First-principles data

| Formula | Symmetry | Functional | Maximum ρλ over the transport axes [×10⁻¹⁶ Ω m²] |
|---|---|---|---|
| Y3CuTe2 | C2/m | r2SCAN+rVV10 | 44.8 |